Calculated properties

With rev-vdW-DF2//r2SCAN+rVV10, we obtain for AlMe3 adsorbed on α-cristobalite SiO2(101) with 4.9 Si-H per nm² (coverage 0.61 per nm², intact) (remark: not checked against measurements; counts from the monomer, though the vapour can be largely dimers) an adsorption energy E_ads (negative = exothermic) of -0.47 eV.
With RPBE-D3//r2SCAN+rVV10, we obtain for CH4 adsorbed on an amorphous HfO2 surface carrying 6.7 F per nm² (coverage 0.84 per nm², intact) (remark: not checked against measurements; one small patch, and a learned potential made the glass; the surface is metastable, as it has a lower form) an adsorption energy E_ads (negative = exothermic) of -0.27 eV.
Calculations on Hf(OMe)4 adsorbed on amorphous Al2O3 with 7.2 OH per nm² (coverage 0.90 per nm², intact) with ωB97M-V//r2SCAN+rVV10 (remark: not checked against measurements; partly dissociated, with a bond stretched by over 18%; one small patch, and a learned potential made the glass; counts from the monomer, though the vapour can be largely dimers; the surface is metastable, as it has a lower form; a bond of the surface opens) yield an adsorption energy E_ads (negative = exothermic) of -3.08 eV.
With rev-vdW-DF2//r2SCAN+rVV10, we obtain for TiBr4 adsorbed on Si(100)-(2×1), with one Cl on each dimer atom (coverage 0.85 per nm², intact) (remark: not checked against measurements) an adsorption energy E_ads (negative = exothermic) of -0.31 eV.
Calculations on H2 adsorbed on Ru(10-15) with an O precoverage of 8.9 nm⁻² (1.35 nm² cell) with optB88-vdW//rev-vdW-DF2 (remark: the same calculation in rev-vdW-DF2 missed its lab check on clean surfaces; the search may have missed a lower arrangement of the layer) yield an E_ads (negative if bound) of -0.18 eV.
With rev-vdW-DF2, we obtain for CH3 adsorbed on Mo(110) with an C precoverage of 12.5 nm⁻² (1.12 nm² cell) (remark: this method missed its lab check on clean surfaces; the surface itself rearranges; the layer rearranges into a lower form than its reference; an adsorbed state may be short-lived; may include a further rebuilding of the surface) an E_ads (negative if bound) of -2.81 eV and a weakening of adsorption relative to the clean surface (positive if weaker) of -0.13 eV.
With RPBE-D3//r2SCAN+rVV10, we obtain for atomic Cl adsorbed on amorphous Si3N4 with 4.3 F and 4.3 NH per nm² (coverage 0.86 per nm²) (remark: not checked against measurements; one small patch, and a learned potential made the glass; the surface is metastable, as it has a lower form; a bond of the surface opens) an adsorption energy E_ads (negative = exothermic) of -2.35 eV and an E(adsorbate/surface) − E(surface) − ½E(Cl2) of -1.05 eV.
With RPBE-D3//r2SCAN+rVV10, we obtain for adsorbed GeH4 on the Si0.5Ge0.5(100)-2×1 surface with singly Cl-terminated dimers (one Cl per dimer atom) (coverage 0.82 per nm², intact) (remark: not checked against measurements; one random arrangement of the alloy) an adsorption energy E_ads (negative = exothermic) of -0.14 eV.
With RPBE, we obtain for Ta(110) with adsorbed NH2 and no other surface species or termination layer (coverage 0.81 per nm², intact) (remark: the same calculation in r2SCAN+rVV10 missed its lab check) an adsorption energy E_ads (negative = exothermic) of -3.36 eV.
Calculations on atomic O adsorbed on bare CoSi2(111), ending in a Si-Co-Si trilayer (coverage 0.91 per nm²) with vdW-DF2 (remark: not checked against measurements; a bond of the surface opens) yield an adsorption energy E_ads (negative = exothermic) of -5.46 eV and an E(adsorbate/surface) − E(surface) − ½E(O2) of -2.76 eV.
With rev-vdW-DF2, we obtain for SiCl4 adsorbed on Co(0001) precovered with 1 ML H in fcc hollows (coverage 1.19 per nm², intact) (remark: not checked against measurements) an adsorption energy E_ads (negative = exothermic) of -0.37 eV.
Calculations on SiH2(NMe2)2 adsorbed on hydroxylated anatase TiO2(001), with 4.7 terminal OH per nm² (coverage 0.78 per nm², intact) with rev-vdW-DF2//r2SCAN+rVV10 (remark: not checked against measurements; the real surface's reconstruction is left out) yield an adsorption energy E_ads (negative = exothermic) of -1.01 eV.